Compound, System, Method, Remark, Result
Ge(111):F with one F per top Ge, "etch step (*Ge)3GeF + H2O(g) → (*Ge)2GeF(OH) + *GeH (H2O breaking the Ge-Ge back bond), 1.25 nm^2 surface supercell", rev-vdW-DF2//r²SCAN+rVV10, r2SCAN+rVV10 missed its lab check on barriers, intrinsic activation energy (relative to the adsorbed reactant) 1.84 eV; transition-state energy relative to the separated reactants 1.38 eV; reverse barrier 0.80 eV
α-cristobalite SiO2(101) with single silanols (one OH per surface Si) at 4.9 per nm², "reaction O-VCl3* + NH3 → O-VCl2(NH2)* + HCl (co-reactant's ligand exchange; following O-H* + VCl4 → O-VCl3* + HCl; the grafted V is bonded to one O and one OH of the surface), periodic surface cell, 1.63 nm²", HSE06-D3(BJ)//r²SCAN+rVV10 with a CCSD(T) cluster correction, r2SCAN+rVV10 missed its lab check on barriers; a lower path may exist, "activation barrier from the adsorbed state 1.87 eV; transition-state energy relative to the separated reactants 0.54 eV; reverse activation energy from the adsorbed products 0.27 eV; energetic span δE, max(Ej − Ei) with state j after state i, desorption included 1.87 eV"
a-Si3N4 with 4.3 NH2/nm² and 4.3 NH/nm², "etch step (*N)3Si(NH2) + HF(g) + NH3(g) → (*N)3SiF + NH3(g) + NH3(g) (HF replacing NH2, with NH3 as the proton's relay), reaction site: Si, initial bonds to N: 1.73, 1.73, 1.79 and 1.79 Å, bond broken: 1.73 Å, cell area: 1.16 nm²", r²SCAN+rVV10, "this method missed its lab check on barriers; a proton is already shared or passed in the adsorbed state; its edge-sharing tetrahedra may be unusually reactive; one patch of a glass that a learned potential made; one site of one small amorphous model; the surface is metastable, as it has a lower form", "energy barrier from the adsorbed reactants to the transition state 1.10 eV; maximum energy increase from any state to any later state along the reaction path, counting desorption 1.10 eV"
"Si(100)-(2×1), with one I on each dimer atom", "etch step (*Si)2(*SiI)SiI + MeOH(g) → (*Si)2(*SiI)Si(OCH3) + HI(g) (MeOH replacing I), 1.18 nm² cell", RPBE//r²SCAN+rVV10, r2SCAN+rVV10 missed its lab check on barriers; includes the strain of a crowded layer, "energy barrier from the adsorbed reactants to the transition state 2.51 eV; transition-state energy relative to the separated reactants 2.55 eV; maximum energy increase from any state to any later state along the reaction path, counting desorption 2.55 eV"